| compound | space group | functional | softest optical mode frequency at q = 0 (negative if unstable) [cm-1] |
|---|---|---|---|
| trigonal GeSn2 | P3m1 | GGA-PBEsol | 24.62 |